{"compound": "Ni6Pt2Co3Fe", "space_group": "Immm, No. 71", "method": "PET-OMat-S (machine-learned potential)", "formation energy per atom [eV/atom]": -0.06}
{"compound": "K4OBr2", "space_group": "I4/mmm", "system": "Se substituting for Br, 1 in 10", "method": "DFT-r2SCAN", "net spin magnetic moment per cell [μB]": 1, "max. atomic spin moment m_s [μB]": 0.211}
{"compound": "ZnLiKTe2 (1 0 0) surface", "space_group": "C2/m, No. 12", "system": "t_film = 12.0 Å", "method": "N12-SX", "electron affinity χ [eV]": 2.05}
{"compound": "ZnHgSe2", "space_group": "P1, No. 1", "system": "neutral Zn_Hg (site 1 of 2), 32 atoms/cell", "method": "GW (G₀W₀@r²SCAN)", "calculated widest gap in the density of states around E_F [eV]": 0.773, "calculated HOMO-LUMO energy gap ΔE_HL [eV]": 0.773}